CCHCHCCCHCHC on the (100) surface of iridium was studied in rev-vdW-DF2, where its shortest bond from adsorbate C to surface Ir equals 1.86 Å and its longest C-C bond length within the adsorbate equals 1.47 Å.